Simulation summary

At the transition-state theory on optB88-vdW//r²SCAN+rVV10 level, the reaction [C4H9S]* + MoO2Cl2 → Cl* + [C4H9S]MoO2Cl at a full inhibitor layer of butanethiol (bound by BuSH + OH* → C4H9S* + H2O; 3.8 per nm²) on hydroxylated monoclinic HfO2(-111), with 2.3 terminal OH and 2.3 bridging OH per nm² (1.31 nm² cell, gas at 10 Pa) (remark: not checked against measurements; a higher saddle may lie on the way; no saddle was found; the products lie above the transition state; with estimated vibrations) shows a log10 of the reaction probability per collision (400 °C) of -2.6.